Calculated properties

* monoclinic zirconium dioxide (space group P2_1/c), Ta_Zr-Ca_Zr associate, charge -2, spin 1/2, about C1 symmetry, nucleus: Zr with 7 O at 1.98 to 2.34 Å, 3.9 Å from the atom with the most spin: r2SCAN on HSE06 geometries (remark: hardly checked against measurements for such a metal; the isotropic part is numerically unsure by about 3 MHz; the isotropic part lacks core polarization; in a test radical the isotropic part was over 25% off the all-electron value) isotropic ⁹¹Zr hyperfine coupling a 7.46 MHz
* HfZrO4 (space group Pc), Ta on Hf's site next to interstitial H, polar orthorhombic phase, Hf and Zr in alternate (001) planes, charge +1, spin 1/2, about C1 symmetry, nucleus: Zr with 7 O at 2.04 to 2.25 Å, 3.46 Å from the atom with the most spin: DD-PBE0 on HSE06 geometries (remark: hardly checked against measurements for such a metal; this charge is never the stable one; the isotropic part is numerically unsure by about 3 MHz; the isotropic part lacks core polarization) isotropic ⁹¹Zr hyperfine coupling a -11.5 MHz